- F dopant on the N sublattice at the (101̄0)-plane 180° domain wall in wurtzite GaN, zigzag inversion domain boundary (IDB*), charge state q = +2, one defect per 99 Å² of wall: LDA on r2SCAN+rVV10 geometries (remark: not checked against measurements; uncorrected for its images' field, which can attract the wall) trapping energy of the defect at the domain wall, positive if attractive 0.362 eV, absolute difference in defect energy between the two domains 0.000 eV